Simulation summary

| compound | symmetry | method | crystallographic density Dx [g/cm^3] | energy above the convex hull of competing phases [meV/atom] | atomization energy per atom [eV atom⁻¹] | DOS at the Fermi level [per eV per atom] |
|---|---|---|---|---|---|---|
| MnCrO4 | I41md | r2SCAN+rVV10 | 5.12 | 16 | 5.24 | 0.14 |